## rhombohedral Cd2Mg2S3Se (R3m)
r2SCAN+rVV10 results
mean atomic volume: 25 Å³ per atom

## tetragonal Ru2PtTi (P4/mmm)
r2SCAN results
phonon-limited in-plane resistivity ρab at 300 K: 19.22 μΩ·cm
phonon contribution to the c-axis resistivity at 300 K: 21.71 μΩ·cm
total EPC strength λ: 0.780
average distance an electron travels between collisions at 300 K: 3.889 nm

## tetragonal CuCa2SrBa (P4/mmm)
rMS-RPBEl results
ΔHf: 0.0 eV atom⁻¹

## CaCu2SiAs (I4mm)
PET-OMat-S (machine-learned potential) results
remark: without LO-TO splitting
top zone-centre optical mode: 361 cm^-1